{"compound": "ordered In0.4Al0.4Ga0.2As0.8Sb0.2", "space_group": "Cm, monoclinic", "method": "DFT (PBE)", "heat of formation [eV atom⁻¹]": -0.3}
{"compound": "L1₀-ordered AuAg", "method": "PW91", "heat of formation [eV atom⁻¹]": -0.1, "measured": "Ag0.5Au0.5 (alloy, Fm-3m): formation enthalpy -0.95 kcal/mol, or -0.0412 eV/atom (solid solution)"}
{"compound": "Cd6Te3S2Se", "space_group": "Cm, monoclinic", "method": "DFT (PBEsol)", "heat of formation [eV atom⁻¹]": -0.5}
{"compound": "β-dizinc pyrophosphate", "space_group": "C2/m, monoclinic", "method": "MACE-MPA-0+D3(BJ) (machine-learned potential)", "heat of formation [eV atom⁻¹]": -2.2, "measured": "Zn2P2O7 (C2/c): formation enthalpy -600 kcal/mol, or -2.365 eV/atom (single crystal, 298.15 K)"}
{"compound": "ordered Al1.25In0.75O3", "space_group": "P1, triclinic", "method": "SevenNet-0 (machine-learned potential)", "heat of formation [eV atom⁻¹]": -2.4}
{"compound": "NbWSe4", "space_group": "C2/m, monoclinic", "method": "DFT-LDA", "remark": "doubtful: it includes the strain energy of another functional's geometry", "heat of formation [eV atom⁻¹]": -0.7}
{"compound": "TiRe", "space_group": "Cmmm", "method": "PET-OMAD-S (machine-learned potential)", "heat of formation [eV atom⁻¹]": -0.3}
{"compound": "ordered W0.5Mo0.5Te2", "space_group": "Cm, monoclinic", "system": "isolated sheet, 1 layer", "method": "rVV10", "heat of formation [eV atom⁻¹]": 0.0}
{"compound": "Ti3CrCN3", "space_group": "Cm", "method": "DFT (PBEsol)", "heat of formation [eV atom⁻¹]": -1.4}
{"compound": "Si5CGe4", "space_group": "I-4m2, tetragonal", "method": "DFT (PBE)", "heat of formation [eV atom⁻¹]": 0.2}
{"compound": "ordered Hf0.5Ti0.5VO4", "space_group": "P2, monoclinic", "method": "DFT (PBEsol)", "heat of formation [eV atom⁻¹]": -2.9}
{"compound": "molybdenum diphosphide", "space_group": "C2/m, monoclinic", "method": "DFT (PBEsol)", "heat of formation [eV atom⁻¹]": -0.6}